orthorhombic Cu2LaRh (No. 59) | DFT (r2SCAN) | g(EF): 0.43 per eV per atom
cubic Hf3NNb (No. 221) | DFT (r2SCAN) | bulk modulus K: 170 GPa
ScNiRu2B (P4/mmm), 99Ru Mössbauer spectrum | DFT (r2SCAN) | ruthenium isomer shift referenced to metallic ruthenium: -0.22 mm/s | Mössbauer quadrupole coupling of ruthenium: 0.78 mm/s | Vzz at the Ru nucleus: 10.1 ×10²¹ V/m² | EFG asymmetry parameter η at the Ru site: 0.94
orthorhombic AlCaF6K (No. 74) | DFT (r2SCAN) | electron density-of-states effective mass: 0.58 m_e | effective DOS Nc (T = 300 K): 1.1e+19 cm^-3 | energy difference between the first and second conduction bands: 1.53 eV | hole mass: 16 m_e | mh* (DOS): 15 m_e | effective density of states in the valence band at room temperature: 1.4e+21 cm^-3
orthorhombic MgPtTe2 (No. 71) | r²SCAN+rVV10 | Fermi-level DOS projected onto Pt 5d orbitals (per eV per Pt atom): 0.068 | Fermi-level DOS projected onto Te 5s orbitals (per eV per Te atom): 0.001 | Fermi-level DOS projected onto Te 5p orbitals (per eV per Te atom): 0.12
LiCuF4 (C2/m) | DFT (r2SCAN) | distance to the convex hull: 57 meV atom⁻¹ | cohesive energy: 3.63 eV atom⁻¹ | ρ: 3.80 g/cm3
orthorhombic AgF11Zr2 (No. 72) | DFT (r2SCAN) | electron density-of-states effective mass: 8.9 m_e | effective DOS Nc (T = 300 K): 6.6e+20 cm^-3 | energy difference between the first and second conduction bands: 0.18 eV | hole mass: 31 m_e | mh* (DOS): 16 m_e | effective density of states in the valence band at room temperature: 1.6e+21 cm^-3
antiperovskite Fe3NRh (No. 221) | DFT (r2SCAN) | Re(ε) at 633 nm: 5.6 | ε″(633 nm): 19
orthorhombic Fe3Ni (No. 71) | DFT (r2SCAN) | g(EF): 0.79 per eV per atom
triclinic BOS (No. 1) | r²SCAN+rVV10 | elastic modulus c24: 2.0 GPa | elastic modulus c25: 0.8 GPa | elastic modulus c26: -1.2 GPa | elastic modulus c34: 7.4 GPa | elastic modulus c35: 0.6 GPa | elastic modulus c36: -0.5 GPa
tetragonal Fe4Si (No. 87) | DFT (r2SCAN) | Fermi-level DOS projected onto Fe 3d orbitals (per eV per Fe atom): 0.44 | Fermi-level DOS projected onto Si 3p orbitals (per eV per Si atom): 0.26
Mg6IrZn5 (P2/m) | DFT (r2SCAN) | unscreened plasma frequency: 5.36 eV | Fermi velocity vF (rms): 8.25 ×10⁵ m/s | ρ0 × λ: 14.9 ×10⁻¹⁶ Ω m² | minimum plasma frequency: 4.13 eV | max. plasma freq.: 5.88 eV | ρ0λ along the best axis: 12.3 ×10⁻¹⁶ Ω m²
Ca4Zn3F14 (P-62m) | DFT (r2SCAN) | linear pressure coefficient of Eg: 37.6 meV/GPa | theoretical band-gap deformation potential dE_g/d ln V: -3.64 eV | theoretical hydrostatic deformation potential of the lowest direct gap (dE/d ln V): -3.92 eV | modulus of hydrostatic compression: 96.7 GPa
orthorhombic CaGeSn (No. 63) | DFT (r2SCAN) | ρλ product along the least favorable axis: 27.9 ×10⁻¹⁶ Ω m²
monoclinic Ac2CeO8U (No. 10) | DFT (r2SCAN) | electron density-of-states effective mass: 3.9 m_e | effective DOS Nc (T = 300 K): 1.9e+20 cm^-3 | energy difference between the first and second conduction bands: 0.06 eV | hole mass: 1.4 m_e | mh* (DOS): 1.9 m_e | effective density of states in the valence band at room temperature: 6.5e+19 cm^-3
orthorhombic AlCo3Fe2 (No. 65) | r²SCAN with spin–orbit coupling | magnetization due to electron spin: 1.70 T